Simulation summary

Q: What does PBEsol+DMFT give for Ni2CuAl (space group P4/mmm)?
A: The max. long-lived d moment (PM state) is 0.028 Bohr magnetons, the max. d-shell μ_inst is 0.961 Bohr magnetons and the quasiparticle mass enhancement factor m*/m_b is 1.226.

Task: estimate the PBEsol+DMFT result for intermetallic Ru2PtAl3 (space group Cmmm) (at 4.5 GPa).
Answer: max. long-lived d moment (PM state) 0.000 Bohr magnetons, max. d-shell μ_inst 1.347 Bohr magnetons and quasiparticle mass enhancement factor m*/m_b 1.083

Task: estimate the PBEsol+DMFT result for RuAl (space group P42/mmc).
Answer: max. long-lived d moment (PM state) 0.237 Bohr magnetons, max. d-shell μ_inst 1.528 Bohr magnetons and quasiparticle mass enhancement factor m*/m_b 1.265

Q: What does PBEsol+DMFT give for Ni4MgSb (nickel magnesium antimonide) (space group C2/m) (on the lattice of Ni4ZnSb)?
A: The max. long-lived d moment (PM state) is 0.103 Bohr magnetons, the max. d-shell μ_inst is 0.934 Bohr magnetons and the quasiparticle mass enhancement factor m*/m_b is 1.435.

Q: What does PBEsol+DMFT give for VH4O2Br2 (space group C2/m) (remark: not the ground state)?
A: The max. long-lived d moment (PM state) is 2.971 Bohr magnetons and the max. d-shell μ_inst is 3.048 Bohr magnetons.

Q: What does PBEsol+DMFT give for In2CoNiSb2 (indium cobalt nickel antimonide) (space group R3m)?
A: The max. long-lived d moment (PM state) is 0.119 Bohr magnetons, the max. d-shell μ_inst is 1.351 Bohr magnetons and the quasiparticle mass enhancement factor m*/m_b is 1.235.

Q: What does PBEsol+DMFT give for Mn3NiAs (manganese nickel arsenide) (space group P-4m2)?
A: The max. long-lived d moment (PM state) is 3.046 Bohr magnetons and the max. d-shell μ_inst is 3.315 Bohr magnetons.

Task: estimate the PBEsol+DMFT result for intermetallic Mg2Hf2Pd (space group I4/mmm).
Answer: max. long-lived d moment (PM state) 0.032 Bohr magnetons, max. d-shell μ_inst 0.820 Bohr magnetons and quasiparticle mass enhancement factor m*/m_b 1.005

Task: estimate the PBEsol+DMFT result for stannite copper manganese tin selenide (+1% biaxial strain in the (001) plane).
Answer: max. long-lived d moment (PM state) 4.488 Bohr magnetons and max. d-shell μ_inst 4.532 Bohr magnetons

Task: estimate the PBEsol+DMFT result for intermetallic MnGa (space group P213).
Answer: max. long-lived d moment (PM state) 2.915 Bohr magnetons and max. d-shell μ_inst 3.229 Bohr magnetons

Q: What does PBEsol+DMFT give for molybdenum(IV) telluride (MoTe2) (space group Pnnm)?
A: The max. long-lived d moment (PM state) is 0.171 Bohr magnetons, the max. d-shell μ_inst is 1.774 Bohr magnetons and the quasiparticle mass enhancement factor m*/m_b is 1.160.

Q: What does PBEsol+DMFT give for Heusler Co2MnGa (+4.5% uniaxial strain along [111], other dimensions held)?
A: The max. long-lived d moment (PM state) is 3.391 Bohr magnetons and the max. d-shell μ_inst is 3.583 Bohr magnetons.

Task: estimate the PBEsol+DMFT result for NbRhSn half-Heusler.
Answer: max. long-lived d moment (PM state) 0.014 Bohr magnetons and max. d-shell μ_inst 1.740 Bohr magnetons

Task: estimate the PBEsol+DMFT result for intermetallic NiCuAg3 (space group Cm) (at 8 GPa).
Answer: max. long-lived d moment (PM state) 0.257 Bohr magnetons, max. d-shell μ_inst 0.970 Bohr magnetons and quasiparticle mass enhancement factor m*/m_b 1.659

Q: What does PBEsol+DMFT give for intermetallic FeIr5 (space group Cmmm) (+2.4% uniaxial strain along [100])?
A: The max. long-lived d moment (PM state) is 1.420 Bohr magnetons, the max. d-shell μ_inst is 2.268 Bohr magnetons and the quasiparticle mass enhancement factor m*/m_b is 1.700.

Task: estimate the PBEsol+DMFT result for HfZrTiTe6 (hafnium zirconium titanium telluride) (space group P312).
Answer: max. long-lived d moment (PM state) 0.123 Bohr magnetons, max. d-shell μ_inst 1.527 Bohr magnetons and quasiparticle mass enhancement factor m*/m_b 1.076

Q: What does PBEsol+DMFT give for Sr2Ag2NiO2Se2 (space group I4/mmm)?
A: The max. long-lived d moment (PM state) is 1.826 Bohr magnetons and the max. d-shell μ_inst is 1.876 Bohr magnetons.

Q: What does PBEsol+DMFT give for CaRu3SnGe (calcium ruthenium tin germanide) (space group P-6m2)?
A: The max. long-lived d moment (PM state) is 0.363 Bohr magnetons, the max. d-shell μ_inst is 1.508 Bohr magnetons and the quasiparticle mass enhancement factor m*/m_b is 1.466.

Task: estimate the PBEsol+DMFT result for Pt2Co4AlGa5 (space group I4/mmm).
Answer: max. long-lived d moment (PM state) 0.099 Bohr magnetons, max. d-shell μ_inst 1.350 Bohr magnetons and quasiparticle mass enhancement factor m*/m_b 1.282

Q: What does PBEsol+DMFT give for intermetallic W5Mo3 (space group Pm)?
A: The max. long-lived d moment (PM state) is 0.083 Bohr magnetons, the max. d-shell μ_inst is 1.748 Bohr magnetons and the quasiparticle mass enhancement factor m*/m_b is 1.044.

Q: What does PBEsol+DMFT give for intermetallic NiMn (space group R-3m)?
A: The max. long-lived d moment (PM state) is 3.218 Bohr magnetons and the max. d-shell μ_inst is 3.461 Bohr magnetons.

Task: estimate the PBEsol+DMFT result for YNi2GeAs (space group I4mm) (on the lattice of YNi2GeP).
Answer: max. long-lived d moment (PM state) 0.032 Bohr magnetons, max. d-shell μ_inst 0.961 Bohr magnetons and quasiparticle mass enhancement factor m*/m_b 1.157

Q: What does PBEsol+DMFT give for intermetallic TaRhNi2 (space group I-4m2)?
A: The max. long-lived d moment (PM state) is 0.110 Bohr magnetons, the max. d-shell μ_inst is 1.218 Bohr magnetons and the quasiparticle mass enhancement factor m*/m_b is 1.310.

Task: estimate the PBEsol+DMFT result for TiWS2Te2 (space group P3m1).
Answer: max. long-lived d moment (PM state) 0.155 Bohr magnetons, max. d-shell μ_inst 1.534 Bohr magnetons and quasiparticle mass enhancement factor m*/m_b 1.120

Q: What does PBEsol+DMFT give for intermetallic Sc3TiIr4 (space group P4/mmm)?
A: The max. long-lived d moment (PM state) is 0.111 Bohr magnetons, the max. d-shell μ_inst is 1.540 Bohr magnetons and the quasiparticle mass enhancement factor m*/m_b is 1.038.

Task: estimate the PBEsol+DMFT result for TiPt2S3Se3 (space group Cm) (-2.25% biaxial strain in the (001) plane).
Answer: max. long-lived d moment (PM state) 0.004 Bohr magnetons and max. d-shell μ_inst 1.483 Bohr magnetons

Task: estimate the PBEsol+DMFT result for VPbO2 (vanadium lead oxide) (space group R-3m) (+2% uniaxial strain along [11-20]).
Answer: max. long-lived d moment (PM state) 1.946 Bohr magnetons and max. d-shell μ_inst 2.160 Bohr magnetons

Q: What does PBEsol+DMFT give for MoSTe (space group R3m) (+1% biaxial strain in the (0001) plane)?
A: The max. long-lived d moment (PM state) is 0.016 Bohr magnetons and the max. d-shell μ_inst is 1.772 Bohr magnetons.

Task: estimate the PBEsol+DMFT result for HfTiSi2S8 (space group I-4m2) (-2.25% uniaxial strain along [100]).
Answer: max. long-lived d moment (PM state) 0.070 Bohr magnetons and max. d-shell μ_inst 1.474 Bohr magnetons

Q: What does PBEsol+DMFT give for C15 TaCo2?
A: The max. long-lived d moment (PM state) is 0.264 Bohr magnetons, the max. d-shell μ_inst is 1.499 Bohr magnetons and the quasiparticle mass enhancement factor m*/m_b is 1.405.

Q: What does PBEsol+DMFT give for TiTa2Ge6 (titanium tantalum germanide) (space group C222)?
A: The max. long-lived d moment (PM state) is 0.076 Bohr magnetons, the max. d-shell μ_inst is 1.630 Bohr magnetons and the quasiparticle mass enhancement factor m*/m_b is 1.041.

Q: What does PBEsol+DMFT give for intermetallic BaMnSn (space group P4/nmm)?
A: The max. long-lived d moment (PM state) is 4.730 Bohr magnetons and the max. d-shell μ_inst is 4.762 Bohr magnetons.